| Compound | Space group | System | Functional | Remark | Result |
|---|---|---|---|---|---|
| BaB2Se6 | Cmce | - | G₀W₀@r2SCAN (with r2SCAN's spin-orbit coupling added) | - | theoretical spin-orbit-corrected G0W0 minimum direct gap 3.26 eV; theoretical Eg,dir − Eg (G0W0+SOC) 0.00 eV |
| tetragonal lanthanum indium selenide (La₅InSe₄) | #87 | (3 1 0) surface | r2SCAN | - | energy of hydrogen adsorption with the regularized-restored SCAN (r²SCAN) functional -0.28 eV |
| cubic antiperovskite Mg₃SbN | - | face: (3 1 0) | a search for surface states (r2SCAN) | - | theoretical part of the energy gap Eg taken up by surface states 0.37 eV; theoretical extension of filled surface states into the gap from the valence band edge 0.26 eV; theoretical extent of unoccupied surface states into the band gap 0.11 eV |
| Sc4GaS3 | I4/mmm | - | the RPA on formation and cohesion (on r2SCAN's orbitals) | - | RPA formation energy -1.68 eV atom⁻¹; RPA cohesive energy 5.01 eV atom⁻¹ |
| YTa3N6 | P21/m | - | LDA | - | shear modulus 129 GPa; E 335 GPa |
| trigonal magnesium zinc oxide (Mg₂ZnO₃) | #164 | - | a fit to the RPA's screening (on r2SCAN's bands) | - | range-separation parameter μ 1.48 Å⁻¹ |
| hexagonal ordered In₀.₂₅Ga₀.₇₅Te | #186 | - | r2SCAN+rVV10 | - | volume 31.7 A^3/atom |
| triclinic ordered Sb₂Se₀.₇₅S₂.₂₅ | #2 | - | HSE06+D3 | - | total magnetic moment per atom 0.00 Bohr magnetons per atom |
| orthorhombic silver thioarsenate | #31 | (2 3 0) surface | r2SCAN | perhaps lowered by a distortion | E_surf 0.23 J/m² |
| monoclinic lithium tantalum oxide (LiTa₃O₈) | #15 | - | r2SCAN+rVV10 | - | formation energy per atom -3.08 eV atom⁻¹ |
| monoclinic ordered Sn₀.₅Ge₀.₅O₂ | #13 | - | HSE06 | - | theoretical min. direct gap 3.62 eV; theoretical Eg (with SOC) 3.62 eV; mass density 6.81 g cm⁻³; signed distance to the hull of all other phases (positive above) 38 meV per atom |
| tetragonal manganese cobalt germanide (Mn₂CoGe₅) | #118 | - | r2SCAN | the magnetic order is undecided | total magnetic moment per atom 0.07 Bohr magnetons per atom |
| rhombohedral iron cobalt silicide (Fe₆CoSi) | #160 | - | r2SCAN | - | bulk modulus B 180 GPa |
| orthorhombic Sr₂₄Sb₈Po(BO₂)(BO₃)₇ | #38 | - | r2SCAN | - | formation energy per atom -2.45 eV atom⁻¹ |
| ZrMoO4 | P-1 | - | r2SCAN | - | mass density 6.06 g cm⁻³; atomisation energy per atom 6.58 eV atom⁻¹ |
| orthorhombic HfTa₅Nb₆ intermetallic | #71 | (0 0 1) surface | RPBE | - | H adsorption energy (RPBE) -0.87 eV; energy of adsorption of OH (GGA-RPBE) -1.701 eV; difference in adsorption energy (H minus OH) calculated with the RPBE functional 0.83 eV |